Simulation summary

Ga3AlB2N6 (space group Amm2), at 0.5 GPa
functional: rev-vdW-DF2
volume: 12.4 Å³ per atom

cubic potassium hexachlorotellurate(IV) (space group Fm3̄m, no. 225), external pressure of 2 GPa
functional: r2SCAN
calculated band gap: 2.51 eV